Simulation summary

perovskite SrHfO3 with 2 Bi substituting for Sr and 1 Sr vacancy per 8 formula units (lowest arrangement found, stress-free, space group Pm) was studied in r2SCAN+rVV10 (remark: not checked against measurements), where its largest displacement of O from its ideal site equals 0.53 Å. anatase TiO2 with 2 Mg for Ti and 4 Sb for Ti in 12 formula units (lowest arrangement found, stress-free, space group P-1) was studied in r2SCAN+rVV10 (remark: not checked against measurements), where its largest displacement of O from its ideal site equals 0.11 Å. Within r2SCAN+rVV10, TiO2 (anatase, 16 f.u.) with Ti partially replaced by 1 In and 1 Sb (lowest arrangement found, stress-free, space group P1) (remark: not checked against measurements) is found to have a largest displacement of O from its ideal site of 0.18 Å.